DFT results

Crystal; Symmetry; Functional; Bulk modulus B [GPa]
Ti-umbite (K₂TiSi₃O₉·H₂O); -; DFT-r2SCAN; 57
IrBi2; C2/m; r²SCAN+rVV10; 53
Al₃CuPd₂; P3̄m1; DFT-r2SCAN; 161
Mo₄V₃Ti; P4/mmm; DFT-r2SCAN; 219